{"formula": "wurtzite AlN", "case": "Li on the Al site, charge +1, spin 3/2, about C3v symmetry, nucleus: Al with 4 N at 1.87 to 1.90 Å, 1.9 Å from the atom with the most spin, mean of 6 alike", "xc": "PBEsol on HSE06 geometries", "²⁷Al quadrupolar coupling constant [MHz]": 2.98, "net unpaired spin inside the atomic Voronoi polyhedron [electrons]": 0.001}
{"formula": "sapphire (Al2O3)", "case": "S on the O site, charge +1, spin 1/2, about C2 symmetry, nucleus: Al with 5 O at 1.77 to 2.06 Å and 1 S at 2.13 Å, 2.13 Å from the atom with the most spin, mean of 2 alike", "xc": "PBEsol on HSE06 geometries", "remark": "this charge is never the stable one", "²⁷Al quadrupolar coupling constant [MHz]": -10.1, "net unpaired spin inside the atomic Voronoi polyhedron [electrons]": -0.001}